With r2SCAN+U+rVV10, we obtain for GaCrF₃ [P1̄, no. 2] a ΔHf of -2.2 eV per atom.

With r2SCAN, we obtain for Fe₆CoIr₅ [Immm, no. 71] a ΔHf of -0.2 eV per atom.

With r2SCAN, we obtain for LaGaN [Cmcm, no. 63] a ΔHf of -1.1 eV per atom.

With r2SCAN, we obtain for Ti3In [Pm-3n] a ΔHf of -0.2 eV per atom.

With r2SCAN+rVV10, we obtain for C24H32Cl4N8O2Pt [P-1] a ΔHf of -0.1 eV per atom.

Calculations on La₆Mg₅Sb [Cmmm, no. 65] with r2SCAN yield a ΔHf of -0.3 eV per atom.

With r2SCAN, we obtain for UPu₄O₁₀ [I4/m, no. 87] a ΔHf of -3.6 eV per atom.

Calculations on TiPtCuZn [F4̄3m, no. 216] with r2SCAN yield a ΔHf of -0.6 eV per atom.